| formula | theory | energy from the start [eV] |
|---|---|---|
| Si: the Si(001) surface with 1 Br, 1 P and 1 Si added, structure ff70c0 | PBEsol | -0.26 |